First-principles data

| formula | symmetry | case | theory | remark | result |
|---|---|---|---|---|---|
| Ti3TaZn2 | P-3m1 | - | hybrid DFT (HSE06) | - | theoretical band gap 0.0 eV |
| Sn2ZnN | C2/m | - | PET-MAD-S 1.6 (machine-learned potential) | - | bulk modulus 66 GPa |
| Ba2Rh2Si3Ge3 | C2 | - | MACE-MPA-0 (machine-learned potential) | - | speed of sound (shear waves, polycrystal) 2.501 km s⁻¹; θD from the mean sound velocity 302.0 K |
| CaNiPN | P4/nmm | - | HSE03 | - | V/N 13 Å³ per atom |
| Ta4AuC2As | P-6m2 | - | DFT (PBEsol) | - | elastic constant C33 382.8 GPa; elastic constant C44 132.3 GPa; ν_VRH 0.289; polycrystalline P-wave velocity 5.116 km s⁻¹; speed of sound (shear waves, polycrystal) 2.787 km s⁻¹; θD from the mean sound velocity 381.9 K |
| CGe2Si5 | P3m1 | strained +2.25% in shear between [11-20] and [1-100] | DFT (PBEsol) | - | N(E) within ~0.2 eV of EF 0.092 states/eV per atom; energy difference ΔE with respect to the unstrained lattice 1.509 meV/atom; shear stress σs 1.226 GPa |
| MnCoNiAl | F-43m | - | DFT (r2SCAN) | without LO-TO splitting | maximum zone-center phonon frequency (no LO-TO splitting) 339 cm⁻¹ |
| Cs2SrCd2S4 | C2/m | - | DFT-LDA | - | effective mass of electrons 0.26 m_e |
| SrSnP2O8 | C2/m | - | SevenNet-l3i5 (machine-learned potential) | - | E_form -2.4 eV per atom |
| zinc-blende SiGe | F-43m | +2.4% uniaxial strain along [001] | DFT (r2SCAN) | - | energy difference ΔE with respect to the unstrained lattice 4.707 meV/atom; uniaxial normal stress (compression negative) 2.990 GPa |
| ZrPt2In | Pmmm | - | DFT (r2SCAN) | - | N(E) within ~0.2 eV of EF 0.512 states/eV per atom; mean Fermi velocity ⟨vF⟩ 4.879 10⁵ m/s; direction-averaged ωp 4.656 eV; ρ × λ (directional average) 13.14 10⁻¹⁶ Ω m² |
| Mg3Co2Ga | P4/mmm | - | DFT-LDA | - | N(E) within ~0.2 eV of EF 1.078 states/eV per atom; spin polarization near EF -63.23 %; maximum local spin moment 0.503 μB |